DFT results

| Formula | Symmetry | Method | Result | observed |
|---|---|---|---|---|
| orthorhombic CeRh2O5 | #62 | r2SCAN | electron mass (along a) 13 m_e; electron mass (along c) 47 m_e | - |
| high-temperature BaSiO3 | - | r2SCAN | gap slope with pressure 93.2 meV/GPa; computed gap slope with log volume -5.55 eV; computed least direct gap slope with log volume -5.71 eV; hydrostatic bulk modulus 59.6 GPa | - |
| hexagonal Sc3Zr3NiTe2 | #189 | r2SCAN | field gradient Vzz (Sc) -3.49 ×10²¹ V/m²; field gradient's asymmetry (Sc) 0.63; quadrupole coupling size (Sc) 18.6 MHz; highest NQR line (Sc) 3.81 MHz; field gradient Vzz (Zr) -4.75 ×10²¹ V/m²; field gradient's asymmetry (Zr) 0.70 | - |
| trigonal RbTlMoBr6 | #163 | r2SCAN+U+rVV10 | hole mass (in the ab plane) 12 m_e; hole mass (along c) 31 m_e | - |
| SrAu2Ga | Pnma | r2SCAN | states at the Fermi level per eV per atom of its element (Sr 4d) 0.25; states at the Fermi level per eV per atom of its element (Au 5d) 0.043; states at the Fermi level per eV per atom of its element (Ga 4s) 0.027; states at the Fermi level per eV per atom of its element (Ga 4p) 0.34 | - |
| rhombohedral NaLiCa2Cl6 | #146 | r2SCAN+rVV10 | electron density of states mass 0.48 m_e; effective density of conduction states at 300 K 8.3e+18 per cm³; distance to the next conduction band 0.45 eV; hole mass 4.7 m_e; hole density of states mass 4.7 m_e; effective density of valence states at 300 K 2.6e+20 per cm³ | - |
| orthorhombic CePt4P2 | #62 | r2SCAN | net magnetic moment 0.00 μB/atom | - |
| monoclinic Sc6CAs2 | #14 | r2SCAN | nearest neighbours (Sc–C) 2.25 Å; nearest neighbours (Sc–As) 2.71 Å | - |
| rhombohedral SiAsCl | #160 | r2SCAN + SOC | valence spin splitting 0.00 meV; conduction spin splitting 4 meV | - |
| SrLaY2Co | P4/mmm | r2SCAN | electrons per atom (filled shells, Co 3d) 7.9; band centre from the Fermi level (filled shells, Co 3d) -1.94 eV | - |
| monoclinic As2S5 | #15 | r2SCAN+rVV10 shifted to the HSE06 gap | refractive index at 589 nm (along b) 2.59; refractive index at 589 nm (nearly perpendicular to the bc plane) 2.72; refractive index at 589 nm (at 3° from c) 3.66 | As2S5 (amorphous): refractive index = 2.2 (at 633 nm) |
| monoclinic Rb4GeSiSe6 | #8 | HSE06 | computed least direct gap 2.70 eV; computed band gap with spin-orbit coupling 2.58 eV | - |
| tetragonal RbK2CeF8 | #119 | r2SCAN | mean spins with what they induce (F) 0.13 μB | - |
| tetragonal MnAl3 | #139 | r2SCAN | colour CIELAB (L*) 82; colour CIELAB (a*) -2; colour CIELAB (b*) -2; colour CIELAB (C*) 2 | - |
| trigonal Ca2H3I | #164 | r2SCAN | energy above hull 33 meV/atom; cohesive energy 3.02 eV/atom; density 3.48 g/cm³; formation energy with spin-orbit coupling -0.943 eV/atom | - |
| K3Nb2AsSe11 | Cc | r2SCAN+rVV10 shifted to the HSE06 gap | refractive index at 589 nm (along b) 3.15; refractive index at 589 nm (at 50° from a) 3.35; refractive index at 589 nm (at 39° from c) 3.67 | - |